Formula	Symmetry	Case	Functional	Remark	Substitution energy [eV]
monoclinic InGa2P3	Pm	Te_P defect (site 6 of 6), 1 in 12	GGA-PBEsol	doubtful	1.1